DFT results

CaNb2F12 (C2) / r2SCAN and r2SCAN+rVV10 / high-frequency dielectric constant 2.26 / lattice contribution to the permittivity ε<sub>latt</sub> 3.57 / refractive index (RI) 1.50 / birefringence 0.007 / optical reflectivity at photon energies below E<sub>g</sub> 0.041 / α<sub>el</sub> 15.0 Å³ per formula unit
orthorhombic BiCa<sub>3</sub>O<sub>3</sub>Cl<sub>3</sub> (Pnma, No. 62) / HSE06 / high-frequency dielectric constant 3.31 / refractive index (RI) 1.82 / birefringence 0.033 / optical reflectivity at photon energies below E<sub>g</sub> 0.084 / α<sub>el</sub> 20.7 Å³ per formula unit
orthorhombic Al<sub>2</sub>SrSiO<sub>3</sub>N<sub>2</sub> (P2<sub>1</sub>2<sub>1</sub>2<sub>1</sub>, No. 19) / HSE06 / high-frequency dielectric constant 3.20 / refractive index (RI) 1.79 / birefringence 0.029 / optical reflectivity at photon energies below E<sub>g</sub> 0.080 / α<sub>el</sub> 11.4 Å³ per formula unit
orthorhombic Nb<sub>2</sub>Sr<sub>2</sub>O<sub>7</sub> (Cmc2<sub>1</sub>, No. 36) / r2SCAN / high-frequency dielectric constant 4.36 / lattice contribution to the permittivity ε<sub>latt</sub> 44.6 / refractive index (RI) 2.09 / birefringence 0.129 / optical reflectivity at photon energies below E<sub>g</sub> 0.124 / α<sub>el</sub> 19.3 Å³ per formula unit [measured: refractive index = 2.16 (at 589 nm, middle principal value)]
monoclinic Rb<sub>2</sub>Si<sub>2</sub>S<sub>5</sub> (C2/c, No. 15) / HSE06 / high-frequency dielectric constant 3.45 / refractive index (RI) 1.86 / birefringence 0.014 / optical reflectivity at photon energies below E<sub>g</sub> 0.090 / α<sub>el</sub> 26.4 Å³ per formula unit
CaY2RhO6 (P21/c) / HSE06 / high-frequency dielectric constant 4.77 / refractive index (RI) 2.18 / birefringence 0.092 / optical reflectivity at photon energies below E<sub>g</sub> 0.138 / α<sub>el</sub> 16.7 Å³ per formula unit
hexagonal ZnTe (P6<sub>4</sub>22, No. 181) / r2SCAN and r2SCAN+rVV10 / high-frequency dielectric constant 10.9 / lattice contribution to the permittivity ε<sub>latt</sub> 5.34 / refractive index (RI) 3.30 / birefringence 0.380 / optical reflectivity at photon energies below E<sub>g</sub> 0.286 / α<sub>el</sub> 9.33 Å³ per formula unit [measured: ZnTe (F-43m): electronic permittivity = 7.3 (optical dielectric constant); ZnTe (cubic, F-43m): refractive index = 2.719 (at 2000 nm)]
WMo3Se2S6 (P3m1) / r2SCAN and r2SCAN+rVV10 / high-frequency dielectric constant 11.8 / lattice contribution to the permittivity ε<sub>latt</sub> 0.14 / refractive index (RI) 3.44 / birefringence 1.409 / optical reflectivity at photon energies below E<sub>g</sub> 0.302 / α<sub>el</sub> 41.9 Å³ per formula unit